First-principles data

When As on Si's site next to interstitial H in α-quartz SiO2 (P3221) is calculated with HSE06 hybrid DFT, the Eb (Fermi level in the middle of the gap, energy cost of separating the pair) is 2.28 eV, the Eb (Fermi level at the conduction band minimum, energy cost of separating the pair) is -0.42 eV and the Eb (neutral pair from neutral constituents, energy cost of separating the pair) is 4.51 eV.
When Ni on Ge's site in K2GeAs2 (Ibam) (in the growth that favours it most) is calculated with r²SCAN+rVV10 with HSE06 band edges, the energy of formation for net charge +2 with the electron chemical potential at the VBM is 1.82 eV, the energy of formation for net charge +1 with the electron chemical potential at the VBM is 1.16 eV, the energy of formation for net charge 0 with the electron chemical potential at the VBM is 1.21 eV, the energy of formation for net charge -1 with the electron chemical potential at the VBM is 2.18 eV and the energy of formation for net charge -2 with the electron chemical potential at the VBM is 3.64 eV.
We ran HSE06 hybrid DFT on a Cu-on-Ag antisite (Cu_Ag) in AgCu2PS4 (No. 121) and found that its (0/2−) thermodynamic transition level above the valence band edge is 2.47 eV and its (0/2−) thermodynamic transition level below the conduction band edge is 0.06 eV.
We ran r²SCAN+rVV10 on a (10-11) slab of NaHoSe2 (No. 166) (half a layer of Na termination above Se, from the bulk band edges) (remark: 4f levels left out) and found that its ionization potential is 5.20 eV.